Calculated properties

one F atom on freestanding graphene bearing a divacancy whose 4 pore-rim carbon atoms have been exchanged for O; transition-state theory on RPBE-D3(0) on r2SCAN+rVV10 geometries (remark: not checked against measurements; the atom probably desorbs more easily than it passes; rough, by a factor of ten or more; no tunnelling); lg(k$_{cross}$/s⁻¹) for the barrier through the sheet (from the landing site, 25 °C): -60.6; lg(k$_{cross}$/s⁻¹) for the barrier through the sheet (from the landing site, 400 °C): -19.7
one F atom on a free-standing h-BN sheet, one layer thick, with a 21.8° tilt boundary of pentagonal and heptagonal rings containing N–N bonds, relaxed defect not equivalent on both faces, the upper face chosen by convention; transition-state theory on r2SCAN+rVV10 (remark: not checked against measurements; bonds of the sheet break open; the atom probably desorbs more easily than it passes; rough, by a factor of ten or more; no tunnelling); base-10 log of the rate constant for penetrating the sheet in s⁻¹, from the site reached on landing from above, at 25 °C: -56.0; log10 of the prefactor for crossing the barrier through the sheet in s⁻¹ (from where it lands from above, 25 °C): 12.3; base-10 log of the rate constant for penetrating the sheet in s⁻¹, from the site reached on landing from above, at 400 °C: -17.8; log10 of the prefactor for crossing the barrier through the sheet in s⁻¹ (from where it lands from above, 400 °C): 12.5
one N2 molecule on free-standing pristine monolayer InSe; transition-state theory on r2SCAN+rVV10 (remark: not checked against measurements; bonds of the sheet break open; rough, by a factor of ten or more; no tunnelling); log10(rate/s⁻¹) for single-pore barrier crossing from the gas (p = 1 bar, T = 25 °C): -53.9; log10(A/s⁻¹) for barrier crossing through the sheet, per pore, from the gas at 1 bar and 25 °C: 4.8; log10(rate/s⁻¹) for single-pore barrier crossing from the gas (p = 1 bar, T = 400 °C): -20.7; log10(A/s⁻¹) for barrier crossing through the sheet, per pore, from the gas at 1 bar and 400 °C: 5.3
one Br atom on unsupported pristine single-layer graphene; transition-state theory on rev-vdW-DF2 on r2SCAN+rVV10 geometries (remark: not checked against measurements; bonds of the sheet break open; the atom probably desorbs more easily than it passes; rough, by a factor of ten or more; no tunnelling); lg(k$_{cross}$/s⁻¹) for the barrier through the sheet (from the landing site, 25 °C): -226.5; lg(k$_{cross}$/s⁻¹) for the barrier through the sheet (from the landing site, 400 °C): -94.1